Simulation summary

The (112̄0) face of trigonal LaYO₃ (lanthanum yttrium oxide) in P3̄m1, no. 164 (7.5-Å-thick slab) was studied in HSE06@PBE, where its CBM depth below vacuum equals 1.09 eV.

Within HSE06@PBE, an atomically thin sheet of monoclinic PbSnBr₄ in C2/m, no. 12 (1 layer thick) is found to have a CBM depth below vacuum of 3.97 eV.